| formula | symmetry | case | functional | remark | result |
|---|---|---|---|---|---|
| p(2×2)-O/Ir(111) (0.25 ML, fcc hollow) | - | surface O atom (bonded to Ir, and to Mo of the adsorbate; 0.9 Å above the adsorbate-free surface's top heavy atom) beside reacted MoOCl4 (split into Cl3MoO (on Ir and O) and Cl (on Ir)), coverage 0.98 per nm² | r2SCAN+rVV10 | other products may be lower | d_O-Ir 2.08 angstrom; O–Mo bond length to the adsorbate 1.76 angstrom |
| metathesis reaction AlH2(CH3) + SiH4 → AlH3 + SiH3CH3 in the gas phase | - | - | r2SCAN-D4//ωB97X-D3(BJ) | not checked against measurements | ΔH‡ (298 K, singlet path, vs. separated reactants) 75.2 kJ mol⁻¹ |
| otherwise clean (110)-oriented AlSb surface | - | reaction H2(g) + CH3* → H* + CH4(g) (exchange with a surface group; the molecule's H atom bonds to the surface group's C atom, and the rest of the molecule stays on the surface) at a surface Al atom, a neighbouring Sb bears H, 1.61 nm² cell | ωB97M-V//r2SCAN+rVV10 | not checked against measurements | precursor-state adsorption energy before reaction (negative = bound) -0.14 eV; energy change on going from the separated reactants to the separated products 0.14 eV; overall reaction energy at the best site found, separated reactants to separated products -0.17 eV; pre-desorption reaction energy, from separated reactants to adsorbed products -0.14 eV; desorption energy of the gaseous product 0.28 eV |
| InAl3As4 | P-43m | Si on Al's site, an ordered alloy, with the pure elements as reservoirs | r2SCAN with HSE06 band edges | not checked against measurements | ΔH_f (E_F = E_VBM + E_g/2) 1.49 eV; equilibrium charge state for a mid-gap Fermi level 1 e |
| SiH3Cl* → SiH3* + Cl* on Ni/Si-terminated NiSi(111) with 0.6 iPr-dad per nm² | - | 1.54 nm² cell, iPr-dad: 1,4-diisopropyl-1,4-diazabutadiene | r2SCAN+rVV10//rev-vdW-DF2 | not checked against measurements; an adsorbed state may be short-lived | reaction energy for separately adsorbed reactants and products -1.61 eV |
| SiClCH3(ads) on the mixed Mo–Si termination of tetragonal MoSi2(110) | - | - | rev-vdW-DF2 | - | q_Bader(ads) -0.35 e; adsorption-induced work function change at a coverage of one adsorbate per 1.25 nm² -0.09 eV; highest harmonic wavenumber of the adsorbate 3026 cm-1 |
| Bi on Ru's site in amorphous Ru50Ti50 | - | mean over sites | PBEsol on r2SCAN geometries | not checked against measurements; a learned potential made the glass; some hops end in hardly any well; only 2 sites gave a value; sites were chosen for an easy hop of the host's atom | energy barrier for hopping into an adjacent Ru vacancy 0.40 eV |
| ordered Hf0.5Zr0.5O2 | Pc | aluminum–yttrium defect pair (Al_Zr–Y_Hf), polar orthorhombic phase, Hf and Zr in alternate (001) planes, charge -1, spin 1/2, about C1 symmetry | HSE | this charge is never the stable one | combined contribution of all aluminum atoms to the net spin magnetisation -0.01 electrons; combined contribution of all hafnium atoms to the net spin magnetisation 0.00 electrons; combined contribution of all oxygen atoms to the net spin magnetisation 1.03 electrons; combined contribution of all yttrium atoms to the net spin magnetisation 0.00 electrons; combined contribution of all zirconium atoms to the net spin magnetisation -0.01 electrons |
| W at the Σ13 (431)[-111] symmetric tilt grain boundary in fcc Cu | - | one solute atom per 0.98 nm² | r²SCAN | not checked against measurements | energy change on moving the solute from a substitutional site in bulk Cu to the free-surface site where cleavage leaves it 0.52 eV |
| intermediate of the gas-phase ligand exchange Pt(CH3)3Cp + Zn(C2H5)2 → Pt(C2H5)(CH3)2Cp + Zn(C2H5)(CH3) | - | singlet, with both the old and the new bonds | ωB97M-V//ωB97X-D3(BJ) | not checked against measurements | relative enthalpy at 298 K (vs. separated reactants) 78.4 kJ mol⁻¹ |
| otherwise clean (11-20)-oriented InN surface | - | reaction NH3(g) + H* → NH2* + H2(g) (exchange with a surface group; the molecule's H atom bonds to the surface group's H atom, and the rest of the molecule stays on the surface) at a surface In atom, 1.40 nm² cell | r2SCAN+rVV10 | not checked against measurements; a higher saddle may lie on the way; a lower path may exist; the barrier may be largely the molecule's release from another site; the saddle covers only a later part of the step; the saddle covers only part of the step | activation energy of the reverse reaction starting from the adsorbed products 0.08 eV |
| acidic Ti–O hydrolysis (cluster: TiF3-OTi(OH)3, model for: TiO2, etchant: aq. H3O⁺) | - | 3 further explicit waters, etchant at 1 mol/L, hydrolysis | ωB97M-V/SMD//B3LYP-D4 | this method missed its lab check; includes the metal's uptake of water; the metal may hold too few waters; forms with a further bridge, which can be much lower, were left out | ΔG of the reactant complex vs. separated reactants (25 °C) -52.3 kJ mol⁻¹; free energy barrier to Ti–O bond breaking measured from the isolated reactants at 25 °C 0.9 kJ mol⁻¹; Gibbs free energy of the product complex relative to the separated reactants at 25 °C -7.4 kJ mol⁻¹ |